First-principles data

transition-state theory on HSE06-D3(BJ)//r2SCAN+rVV10 gives MoOF4 adsorbed on a full inhibitor layer of acetic acid (bound by AcOH + OH* → C2H3O2* + H2O; 3.4 per nm²), less one molecule per cell, on amorphous SiO2 film surface with an areal OH density of 4.1/nm² (1.45 nm² supercell) (remark: not checked against measurements; one patch of a glass that a learned potential made; the slab has a lower form; with estimated vibrations) an Arrhenius activation energy Ea,des for desorption of the intact molecule, T = 400 °C of 0.98 eV, a log10 of the molecular desorption rate constant in s⁻¹ at 250 °C of 8.4, a log10 of the molecular desorption rate constant in s⁻¹ at 400 °C of 10.6 and a log10 of the molecular desorption rate constant in s⁻¹ at 550 °C of 11.9.
PBE0-D3(BJ)//ωB97X-D3(BJ) gives electron-impact dissociative attachment of SrI2 gas forming SrI and I⁻ (remark: not checked against measurements) a thermodynamic threshold (T = 0 K) of 0.65 eV.
detailed balance with unit sticking on r2SCAN+rVV10//rev-vdW-DF2 gives acetylacetone (Hacac) adsorbed on the Ru(10-15) surface (Hacac: acetylacetone (enol)) (remark: the same calculation in rev-vdW-DF2 missed its lab check on binding energies) a desorption rate constant at 200 °C, log10(k/s⁻¹) of -11.3, a desorption rate constant at 300 °C, log10(k/s⁻¹) of -6.1 and a desorption rate constant at 400 °C, log10(k/s⁻¹) of -2.5.
r2SCAN on r2SCAN+rVV10 geometries predicts that a substrate-free HfO2 film 3 cation layers thick, cut parallel to the (111) plane of the monoclinic P21/c crystal (4 H2O adsorbed on each surface per 49 Å² cell) (remark: not checked against measurements) has an E_rel w.r.t. monoclinic P21/c bulk and H2O(g) at 0 K of -98.8 meV per cation.
PBE0-D3(BJ)//ωB97X-D3(BJ) predicts that the gas-phase ion-pair formation e⁻ + CF3 → CF2⁺ + F⁻ + e⁻ (remark: not checked against measurements) has a thermodynamic threshold (T = 0 K) of 11.77 eV.
r²SCAN gives an O atom (bonded to 1 In, 1 Ga and 1 Zn at 1.83 to 2.13 Å) in low-density amorphous InGaZnO4 (4.75 g/cm³) (quenched sample no. 5, free of defects) (remark: such values missed their lab check; a learned potential made the glass; the sign means little, as η is near 1) a ¹⁷O quadrupole coupling constant (C_Q) of 3.18 MHz and an EFG tensor asymmetry of 0.98.
HISS gives O-vacancy defect near the interface of an amorphous HfO2 film on amorphous In3GaZn2O8 (site with 1 Hf and 3 In neighbors in amorphous In3GaZn2O8, 0.7 Å away from interface 2) (remark: one site in one model; not converged with the cell's size; a lower structure may be missing; the same calculation in HSE06 missed its lab check) a spacing of the (q/q−1) and (q+1/q) charge transition levels, U_eff = ε(q/q−1) − ε(q+1/q), at q = +1 of -0.91 eV.
rev-vdW-DF2//r2SCAN+rVV10 predicts that the etch step (*Si)3SiBr + Br2(g) → (*Si)2SiBr2 + *SiBr (Br2 breaking the Si-Si back bond) on Si(111), with one Br on each top Si atom (1.15 nm² cell) (remark: not checked against measurements) has a pre-reaction adsorption energy, negative for a bound state of -0.21 eV.
ωB97X-D3(BJ) predicts that gaseous WMe⁻ (quintet, anion of: methyltungsten) has a zero-point energy EZP of 0.898 eV, a lowest harmonic vibrational frequency of 479 cm-1 and a highest harmonic frequency ω_max of 3012 cm-1.
HSE06 on r2SCAN geometries predicts that an In atom (bonded to 5 O; 3.52 Å from the defect) at an O vacancy (charge 0; the missing O was bonded to 3 In; nearest metals In at 1.7 Å, In at 1.9 Å, In at 2.6 Å, Ga at 3.4 Å and Ga at 3.5 Å) in non-crystalline In-Ga oxide of metal composition In:Ga = 1:1 (remark: such values missed their lab check, which had only other elements; a learned potential made the glass) has a ¹¹⁵In quadrupolar coupling constant C_Q of 360 MHz.
HSE06 on r2SCAN geometries gives a Ga atom (bonded to 4 O; 2.77 Å from the defect) at an O vacancy (charge +2; the missing O was bonded to 1 In, 1 Ga and 2 Zn; nearest metals Zn at 1.9 Å, In at 2.4 Å, Zn at 2.8 Å, Ga at 2.8 Å and Ga at 3.6 Å) in amorphous In-Ga-Zn-O (In:Ga:Zn = 2:1:1) (remark: such values missed their lab check; a learned potential made the glass; includes a lasting rearrangement of the glass) a ⁷¹Ga QCC (C_Q) of 19.1 MHz.
GGA-PBEsol predicts that the band of the Si-Si stretch of SiH3 bonded to Si (mixed with the motion of the slab's own bonds; one mode per cell) at the reacting site after the step SiH4(g) → SiH3* + H* (at the two atoms of one dimer (bare Si and bare Si)) on clean Si0.75Ge0.25(001)-2×1 (2.4 nm² cell) (remark: not checked against measurements; the product may have lower forms; rough, from few k-points) has an IR band intensity per simulation cell (sum over both field directions parallel to the surface) of 0.2 km/mol.
ωB97M-V//ωB97X-D3(BJ) predicts that gaseous SiCl2I2 (name: dichlorodiiodosilane) has a vertical ionization energy of 9.74 eV and an adiabatic IE of 9.45 eV.
harmonic transition-state theory on r2SCAN+rVV10//rev-vdW-DF2 predicts that the reaction CHCCHC* + O* → CCHCC* + OH* on Ir(211) (remark: the same calculation in rev-vdW-DF2 missed its lab check on barriers) has a 200 °C forward rate constant per site at unit coverages, log10(k/s⁻¹) of -4.5, a 300 °C forward rate constant per site at unit coverages, log10(k/s⁻¹) of -1.4, a 400 °C forward rate constant per site at unit coverages, log10(k/s⁻¹) of 0.8 and a log10(k_rev/s⁻¹) at 300 °C, per site at unit coverages of 1.3.
ωB97M-V//ωB97X-D3(BJ) predicts that the gas-phase dissociation WCl5(SMe2) → WCl4(SMe2) + Cl (remark: not checked against measurements) has a bond dissociation energy D_0 of 2.49 eV.
scalar-relativistic r2SCAN gives a two-atom system of uncharged Ne and Y in free space (collision: head-on, energy: CM frame, electronic state: lowest found) (remark: not checked against measurements) a r_min(E = 1 eV) of 2.053 Å, a r_min(E = 3 eV) of 1.765 Å, a r_min(E = 10 eV) of 1.478 Å, a r_min(E = 30 eV) of 1.208 Å, a r_min(E = 100 eV) of 0.907 Å and a r_min(E = 300 eV) of 0.682 Å.